At the r2SCAN on HSE06 geometries level, a nearest-neighbor V_O–W_Hf pair in baddeleyite-type HfO2 (charge -2, spin 1, on the O site with 3 Hf at a mean 2.08 Å, about C1 symmetry, nucleus: O with 2 Hf at 2.03 to 2.14 Å and 1 W at 2.06 Å, 2.06 Å from the atom with the most spin) (remark: the ground state is unsure; in a test radical the isotropic part was over 25% off the all-electron value) shows a ¹⁷O Fermi contact term of -6.78 MHz and an A_dip(¹⁷O) (A∥ = A_iso + 2A_dip) of 2.96 MHz. At the PBEsol on HSE06 geometries level, a nearest-neighbor Ta_Zr–Al_Zr pair in baddeleyite (ZrO2) (charge -1, spin 1/2, about C1 symmetry, nucleus: O with 1 Ta at 2.02 Å and 2 Zr at 2.12 to 2.14 Å, 2.02 Å from the atom with the most spin) shows a ¹⁷O Fermi contact term of 2.58 MHz, an A_dip(¹⁷O) (A∥ = A_iso + 2A_dip) of -2.15 MHz, an oxygen-17 quadrupole coupling constant (QCC) of -1.32 MHz and a ∫(ρ↑ − ρ↓) dV over the atom's Voronoi cell of 0.021 electrons. At the DFT-HSE06 level, a nearest-neighbor N_O–F_O pair in corundum (Al2O3) (charge +1, spin 1/2, about C1 symmetry, nucleus: O with 4 Al at 1.87 to 1.97 Å, 2.65 Å from the atom with the most spin) shows a ¹⁷O Fermi contact term of -4.92 MHz, an A_dip(¹⁷O) (A∥ = A_iso + 2A_dip) of -3.64 MHz, an oxygen-17 quadrupole coupling constant (QCC) of 2.48 MHz, a ηQ of 0.47, a ∫(ρ↑ − ρ↓) dV over the atom's Voronoi cell of 0.019 electrons and a l = 0 projected spin population in the atom's PAW sphere of 0.001 electrons.